{"formula": "PtSe2 (platinum(IV) selenide)", "case": "ultrathin sheet", "xc": "HSE06@PBE", "E_vac − E_VBM [eV]": 6.06}
{"formula": "orthorhombic ZrW2TiSi4", "sg": "#25", "case": "-0.5% biaxial strain in the (100) plane", "xc": "PBE", "cell volume per atom [Å3/atom]": 15.7}